Simulation summary

Compound & Symmetry & Theory & In 5s electron count per atom (filled states) & Normalized first moment of the occupied In 5s projected density of states about the VBM [eV] & In 5p electron count per atom (filled states) & Normalized first moment of the occupied In 5p projected density of states about the VBM [eV] & Ir 5d electron count per atom (filled states) & Normalized first moment of the occupied Ir 5d projected density of states about the VBM [eV] \\
\hline
Mg2InIrO6 & R3 & DFT (r2SCAN) & 0.6 & -6.19 & 0.7 & -4.81 & 6.3 & -4.32 \\